Relaxed structures from a DFT study of one impact of a neutral 50 eV Ar atom on aminated monoclinic HfO2(001), with 3.8 bridging NH2 and 3.8 bridging OH per nm², after adding 3.8 HF per nm²; incident along the normal, on a line that passes 0.12 Å from F 0.3 Å above the top and 1.94 Å from Hf 0.8 Å below the top

They can include metastable forms, forms that only their symmetry keeps from distorting, and reference structures, such as a clean host or a free molecule. Many lattices were held, and may come from another functional. Learned potentials proposed many of the starting structures, and made any amorphous part.

A slab after an impact (4 F, 28 H, 32 Hf, 8 N and 64 O atoms), relaxed in r2SCAN with the first 36 atoms held:
136
Lattice="10.179 0 0 0 10.3684 0 0 0 27.2" pbc="T T F"
H 9.373 1.047 2
H 4.284 1.05 2.001
H 4.287 6.232 2
H 9.374 6.232 2.001
H 3.098 2.048 2.49
H 8.188 2.046 2.488
H 3.101 7.231 2.486
H 8.187 7.23 2.488
N 3.767 1.36 2.815
N 8.857 1.359 2.814
N 3.769 6.543 2.813
N 8.856 6.543 2.814
O 4.429 3.962 3.258
O 9.518 3.962 3.258
O 4.428 9.146 3.258
O 9.518 9.146 3.258
H 0.518 0.019 3.366
H 5.608 0.019 3.365
H 0.519 5.203 3.365
H 5.607 5.203 3.37
O 1.145 0.739 3.639
O 6.234 0.739 3.64
O 1.146 5.925 3.638
O 6.234 5.923 3.642
Hf 2.993 4.974 4.156
Hf 8.082 4.974 4.157
Hf 2.992 10.159 4.157
Hf 8.082 10.158 4.157
Hf 5.071 2.413 4.383
Hf 10.161 2.412 4.382
Hf 5.071 7.597 4.383
Hf 10.16 7.596 4.383
O 1.775 3.385 4.637
O 6.864 3.384 4.637
O 1.775 8.568 4.637
O 6.864 8.569 4.637
O 3.552 1.246 5.466
O 8.63 1.254 5.482
O 3.55 6.432 5.464
O 8.617 6.433 5.482
O 4.035 3.899 5.803
O 9.124 3.898 5.781
O 4.036 9.069 5.764
O 9.135 9.082 5.777
O 0.779 1.693 6.319
O 0.751 6.876 6.31
O 5.845 6.912 6.341
O 5.839 1.727 6.362
Hf 2.43 7.958 6.646
Hf 2.442 2.788 6.665
Hf 7.515 2.823 6.691
Hf 7.55 7.966 6.675
Hf 4.698 0.189 7.078
Hf 9.768 0.239 7.114
Hf 4.703 5.427 7.119
Hf 9.718 5.419 7.12
O 1.301 4.326 7.343
O 6.456 9.535 7.318
O 6.415 4.373 7.373
O 1.287 9.48 7.379
O 3.11 1.325 8.035
O 3.087 6.527 8.029
O 8.18 1.356 8.073
O 8.176 6.54 8.101
O 3.604 9.024 8.316
O 3.603 3.856 8.446
O 8.698 3.885 8.36
O 8.735 9.048 8.352
O 5.35 0.687 9.009
O 0.322 0.894 9.008
O 0.357 6.111 8.95
O 5.378 6.065 9.018
Hf 2.017 5.021 9.215
Hf 2.018 10.119 9.281
Hf 7.171 10.133 9.29
Hf 7.025 4.949 9.448
Hf 4.319 2.261 9.631
Hf 9.27 2.418 9.699
O 6.119 3.133 9.732
Hf 4.288 7.635 9.715
Hf 9.372 7.586 9.734
O 6.088 8.552 9.93
O 0.94 3.473 10.001
O 0.944 8.592 10.052
O 2.65 1.269 10.637
O 2.846 6.358 10.62
O 7.758 1.258 10.663
O 7.885 6.49 10.693
O 3.202 9.149 10.933
O 8.344 3.903 10.967
O 8.331 9.151 10.967
F 3.233 3.876 11.212
O 5.936 4.842 11.443
O 4.929 1.743 11.576
O 10.014 1.702 11.661
O 0.013 6.816 11.661
O 4.932 7.245 11.778
Hf 1.495 2.659 11.864
Hf 6.581 2.913 11.921
Hf 6.809 7.983 11.942
Hf 1.754 7.801 11.953
Hf 3.739 0.277 12.323
Hf 8.73 0.305 12.376
Hf 8.829 5.45 12.375
Hf 4.22 5.486 12.372
O 5.634 9.671 12.512
O 0.423 9.392 12.721
H 6.215 0.057 12.846
O 0.614 4.285 12.79
H 1.271 5.035 12.968
O 2.427 6.272 13.13
O 7.21 1.35 13.162
O 2.42 1.558 13.227
O 7.443 6.595 13.212
H 0.984 9.888 13.342
O 4.9 3.689 13.412
F 2.862 9.022 13.444
H 4.222 2.995 13.504
F 7.912 3.895 13.457
F 7.94 9.108 13.522
H 6.002 6.306 14.299
H 5.573 1.129 14.443
N 9.59 1.147 14.423
N 4.969 6.236 14.392
N 9.74 6.224 14.435
N 4.635 0.708 14.507
H 0.41 1.359 14.495
H 9.053 2.015 14.501
H 0.582 6.236 14.509
H 9.381 7.181 14.47
H 4.567 7.154 14.579
H 4.01 1.326 15.021
H 4.721 10.197 15.016
H 4.721 5.594 15.14
H 9.321 0.548 15.202
H 9.35 5.721 15.231
